formula	system	functional	remark	result
tetragonal rutile O₂Sn	interstitial H atom neighboring an O vacancy, charge +1, C2v symmetry, local vibrational mode: the highest of 3	HSE06 at r²SCAN's lattice	the H fills the vacancy	harmonic frequency 1080 cm-1
Fe-substituted wurtzite AlN (4.17% cation-site substitution)	single-domain, fully relaxed Al₄₆Fe₂N₄₈ supercell, one special quasi-random structure	r²SCAN+rVV10	this method missed its lab check	d33 5.1 pm/V; d31 -2.1 pm/V; d15 -2.5 pm/V; effective piezoelectric coefficient d33,f of a clamped film along c 3.90 pm/V
isolated P⁰–Sc⁰ atom pair	lowest electronic state found, head-on collision, vs. center-of-mass energy	scalar-relativistic LDA	not checked against measurements	classical turning point at 1 eV 1.628 angstrom; classical turning point at 3 eV 1.560 angstrom; classical turning point at 10 eV 1.397 angstrom; classical turning point at 30 eV 1.178 angstrom; classical turning point at 100 eV 0.931 angstrom; classical turning point at 300 eV 0.683 angstrom
rock salt-type Ga₀.₇₅Sc₀.₂₅N:La (8.33% of cations)	0 GPa, Ga₃₂Sc₁₂La₄N₄₈ quasirandom supercell, single configuration	r²SCAN+rVV10	this method missed its lab check	energy difference from the wurtzite phase, E − E_wurtzite 422.3 meV per formula unit